gas-phase reaction MoF2(OH)3 → MoF2(OH)2 + OH by a collision-limit estimate on PBE0-D3(BJ) (remark: not checked against measurements) → log10 of an upper bound on the high-pressure rate constant in s⁻¹ (200 °C) -17.7, log10 of an upper bound on the high-pressure rate constant in s⁻¹ (300 °C) -11.4, log10 of an upper bound on the high-pressure rate constant in s⁻¹ (400 °C) -6.9
gas-phase reaction Pt(PMe3)3 → Pt(PMe3)2 + PMe3 by a collision-limit estimate on ωB97M-V//PBE0-D3(BJ) (remark: not checked against measurements) → log10 of an upper bound on the high-pressure rate constant in s⁻¹ (200 °C) 6.9, log10 of an upper bound on the high-pressure rate constant in s⁻¹ (300 °C) 8.9, log10 of an upper bound on the high-pressure rate constant in s⁻¹ (400 °C) 10.3
the gas-phase reaction LaI3 → LaI2 + I by a collision-limit estimate on ωB97M-V//PBE0-D3(BJ) (remark: not checked against measurements) → log10 of an upper bound on the high-pressure rate constant in s⁻¹ (200 °C) -24.6, log10 of an upper bound on the high-pressure rate constant in s⁻¹ (300 °C) -17.3, log10 of an upper bound on the high-pressure rate constant in s⁻¹ (400 °C) -12.3
the gas-phase reaction Ir(C5Me5)(cod) → Ir(cod) + C5Me5, cod: 1,5-cyclooctadiene by a collision-limit estimate on r2SCAN-D4//PBE0-D3(BJ) (remark: not checked against measurements) → log10 of an upper bound on the high-pressure rate constant in s⁻¹ (200 °C) -27.2, log10 of an upper bound on the high-pressure rate constant in s⁻¹ (300 °C) -18.6, log10 of an upper bound on the high-pressure rate constant in s⁻¹ (400 °C) -12.6
gas-phase reaction AlMe2(NC4H8) → AlMe2 + NC4H8, NC4H8: pyrrolidino by a collision-limit estimate on CCSD(T)//PBE0-D3(BJ) (remark: not checked against measurements) → log10 of an upper bound on the high-pressure rate constant in s⁻¹ (200 °C) -24.7, log10 of an upper bound on the high-pressure rate constant in s⁻¹ (300 °C) -17.0, log10 of an upper bound on the high-pressure rate constant in s⁻¹ (400 °C) -11.6
gas-phase reaction BH2(OtBu) → BH2 + OtBu by a collision-limit estimate on ωB97M(2)//PBE0-D3(BJ) (remark: not checked against measurements) → log10 of an upper bound on the high-pressure rate constant in s⁻¹ (200 °C) -46.4, log10 of an upper bound on the high-pressure rate constant in s⁻¹ (300 °C) -35.0, log10 of an upper bound on the high-pressure rate constant in s⁻¹ (400 °C) -26.9
the gas-phase reaction RuCpCl(CO)2 → RuCl(CO)2 + Cp by a collision-limit estimate on CCSD(T)//PBE0-D3(BJ) (remark: not checked against measurements) → log10 of an upper bound on the high-pressure rate constant in s⁻¹ (200 °C) -18.8, log10 of an upper bound on the high-pressure rate constant in s⁻¹ (300 °C) -11.9, log10 of an upper bound on the high-pressure rate constant in s⁻¹ (400 °C) -7.0
gas-phase reaction BMe2(OtBu) → BMe2 + OtBu by a collision-limit estimate on CCSD(T)//PBE0-D3(BJ) (remark: not checked against measurements) → log10 of an upper bound on the high-pressure rate constant in s⁻¹ (200 °C) -42.7, log10 of an upper bound on the high-pressure rate constant in s⁻¹ (300 °C) -31.8, log10 of an upper bound on the high-pressure rate constant in s⁻¹ (400 °C) -24.1